First-principles data

KH2OCl in Pmma by DFT-HSE06 => V/N 19.0 Å³ per atom
AlC2Hf5 in P-6m2 by DFT (LDA) (remark: doubtful: it includes the strain energy of another functional's geometry) => heat of formation -0.61 eV atom⁻¹
Cu2Ga10MoW3 in P4/mmm by PET-OMat-S (machine-learned potential) => Voigt–Reuss–Hill shear modulus 80.37 GPa, Hill Young's modulus E_H 202.7 GPa, elastic constant C11 309.0 GPa, elastic constant C12 62.10 GPa, elastic constant C13 69.70 GPa, elastic constant C33 256.3 GPa
As3Be4K in P4/mmm by SCAN (remark: doubtful: it includes the strain energy of another functional's geometry) => heat of formation -0.35 eV atom⁻¹
BeCdSe3TeZn2 in Pm by SevenNet-0 (machine-learned potential) (remark: without LO-TO splitting) => highest-frequency Γ mode without LO–TO splitting 505 cm⁻¹
S4Sc5Si in I4/m by BLYP => heat of formation -1.80 eV atom⁻¹
AlCuNi3Ti in Amm2 by DFT-r2SCAN => near-Fermi-level density of states (DOS, window half-width ≈ 0.2 eV) 0.696 states/eV per atom
CrTe6Ti3 in R-3 by AM05 => near-Fermi-level density of states (DOS, window half-width ≈ 0.2 eV) 0.714 states/eV per atom, spin polarisation of the electronic states near the Fermi level -4.86 %, largest on-site spin moment 3.272 Bohr magnetons